First-principles data

When As_Al near the Al₂O₃/cation-terminated In₀.₅Ga₀.₅As(001) interface (2.1 Å into the amorphous Al2O3 from interface 1, the upper cation-terminated (001) face of In0.5Ga0.5As against Al2O3, at a site bonded to 6 O) is calculated with HISS (remark: one site in one model; one charge is only metastable; the same calculation in HSE06 missed its lab check), the (+2/+1) charge transition level above the VBM of In₀.₅Ga₀.₅As is 0.97 eV.

When V_As near the interface of coherently strained In₀.₅Al₀.₅As on In₀.₅Ga₀.₅As(001) (9.5 Å into the In0.5Ga0.5As from interface 2, at a site bonded to 2 Ga + 2 In) is calculated with r²SCAN (remark: one site in one model; one charge is only metastable; the same calculation in HSE06 missed its lab check), the (+3/+1) charge transition level above the VBM of In₀.₅Ga₀.₅As is -0.52 eV and the (+1/0) charge transition level above the VBM of In₀.₅Ga₀.₅As is 0.51 eV.